Computed values

According to PET-OMat-S+D3(BJ) (machine-learned potential), thallium indium chloride (TlInCl6) (C2) has a V/N of 28 Å³ per atom.
At the r²SCAN level, intermetallic MgLa2Zn (P4/mmm) shows a V/N of 29 Å³ per atom.
At the GGA-PBEsol level, In2GaAsSb2 (I-4m2) shows a V/N of 30 Å³ per atom.
According to r²SCAN, Pt2GeSi (Pmc2_1) has a V/N of 16 Å³ per atom.
According to r²SCAN, Zn2GaPN4 (Pmn2_1) has a V/N of 11 Å³ per atom.
At the r2SCAN+D3(BJ) level, CdPSe2S (C2/m) shows a V/N of 24 Å³ per atom.
According to r²SCAN, intermetallic HfZrWIr (F-43m) has a V/N of 18 Å³ per atom.
At the MACE-MPA-0 (machine-learned potential) level, Cs2Rb2K4Pd3PtTe8 (P1) shows a V/N of 36 Å³ per atom.